Computed values

Crystal  Case  Functional  Remark  R(Si-N) in the transition-state geometry, bond broken [Å]  Lower limit of the transition-state imaginary frequency [cm^-1]
adsorbate-free TiN(100)  reaction SiH2(NEt2)2 → SiH2(NEt2)* + NEt2* (dissociative adsorption), 1.16 nm² simulation cell  r2SCAN+rVV10  crowded by its periodic images; its electronic state is in doubt  3.55  83